According to r²SCAN+rVV10, monoclinic C5H6N2S (C2/c) has a dE_g/dP of -86.4 meV/GPa, a theoretical bandgap volume deformation potential αV of 1.13 eV, a theoretical derivative of the smallest direct gap with respect to ln V of 1.43 eV and an incompressibility K of 13.1 GPa.

According to r2SCAN meta-GGA, monoclinic NaAlH3BP2O10 (C2/c) has a dE_g/dP of 86.0 meV/GPa, a theoretical bandgap volume deformation potential αV of -6.15 eV, a theoretical derivative of the smallest direct gap with respect to ln V of -6.15 eV and an incompressibility K of 71.6 GPa.

According to r2SCAN meta-GGA, orthorhombic BiScO3 (bismuth scandium oxide) (Pnma) has a dE_g/dP of 5.2 meV/GPa, a theoretical bandgap volume deformation potential αV of -0.83 eV, a theoretical derivative of the smallest direct gap with respect to ln V of -0.54 eV and an incompressibility K of 160 GPa.

According to r²SCAN+rVV10, C10H8N4O2 (P-1) has a dE_g/dP of -114 meV/GPa, a theoretical bandgap volume deformation potential αV of 1.28 eV, a theoretical derivative of the smallest direct gap with respect to ln V of 1.39 eV and an incompressibility K of 11.2 GPa.

At the r2SCAN meta-GGA level, tetragonal Mg2GeS4 (I-42m) shows a dE_g/dP of 9.0 meV/GPa, a theoretical bandgap volume deformation potential αV of -0.33 eV, a theoretical derivative of the smallest direct gap with respect to ln V of -1.82 eV and an incompressibility K of 36.2 GPa.

According to r²SCAN+U, AgNi(SO4)2 (P-1) has a dE_g/dP of 12.1 meV/GPa, a theoretical bandgap volume deformation potential αV of -0.28 eV, a theoretical derivative of the smallest direct gap with respect to ln V of -0.39 eV, a volume dependence of the magnetic moment, ∂ln m/∂ln V of -0.37 and an incompressibility K of 23.2 GPa.

At the r2SCAN meta-GGA level, Sr3GdRhO6 (R-3c) shows a dE_g/dP of 10.8 meV/GPa, a theoretical bandgap volume deformation potential αV of -1.25 eV, a theoretical derivative of the smallest direct gap with respect to ln V of -0.98 eV, a volume dependence of the magnetic moment, ∂ln m/∂ln V of 0.02 and an incompressibility K of 116 GPa.

According to r²SCAN+rVV10, Cs2HfI6 (Fm-3m) has a dE_g/dP of -102 meV/GPa, a theoretical bandgap volume deformation potential αV of 1.42 eV, a theoretical derivative of the smallest direct gap with respect to ln V of 1.49 eV and an incompressibility K of 13.9 GPa.